Computed values

Calculations on a gold atom occupying a zinc lattice site (site 2 of 3) in Sr2Zn4In3Ge (#21) (1 in every 12 substituted) with DFT-r2SCAN yield a density of electronic states g(E) within roughly 0.4 eV on either side of the Fermi level of 0.353 states/eV per atom. With DFT-PBEsol, we obtain for C substituting for S in TiS (P-6m2) (1 in 27) a density of electronic states g(E) within roughly 0.4 eV on either side of the Fermi level of 0.449 states/eV per atom. Calculations on neutral interstitial hydrogen in CaLaN4 (#5) (24 atoms per supercell) with r²SCAN+SOC yield a density of electronic states g(E) within roughly 0.4 eV on either side of the Fermi level of 0.429 states/eV per atom. Calculations on a neutral missing ytterbium atom in LaYbO3 (#62) (40 atoms per supercell) with DFT-r2SCAN yield a density of electronic states g(E) within roughly 0.4 eV on either side of the Fermi level of 0.805 states/eV per atom. Calculations on Pb substituting for Au in L12 AuCu3 (Pm-3m) (1 in 8) with DFT-HSE06 yield a density of electronic states g(E) within roughly 0.4 eV on either side of the Fermi level of 0.221 states/eV per atom. With r²SCAN+rVV10, we obtain for TaS2 (#166) a density of electronic states g(E) within roughly 0.4 eV on either side of the Fermi level of 0.437 states/eV per atom. With r²SCAN+SOC, we obtain for Ba6Ga2O (#14) a density of electronic states g(E) within roughly 0.4 eV on either side of the Fermi level of 0.875 states/eV per atom. Calculations on Mn substituting for Cu (next to 4 Co and 8 Cu) in Co3AgCu3 (I4mm) (1 in 15) with OFR2 yield a density of electronic states g(E) within roughly 0.4 eV on either side of the Fermi level of 0.689 states/eV per atom, a spin polarization near the Fermi level of -56.56 %, a total magnetization of the cell of 29.28 μB and a highest spin magnetic moment among all atomic sites of 3.492 μB.